Computed values

With SevenNet-0 (machine-learned potential), we obtain for MoWIn2O8 (space group P-1) a G$_H$ of 60.18 GPa, a modulus of elasticity (Hill average) of 160.6 GPa, a maximum zone-centre vibrational frequency of the computational cell of 807.5 cm⁻¹, an excess enthalpy over a mechanical mixture of P21/c WInO$_4$ and P21/c MoInO$_4$ of -25.93 meV per atom, a ν$_H$ of 0.334 and a longitudinal wave velocity of the polycrystalline aggregate of 5.902 km/s.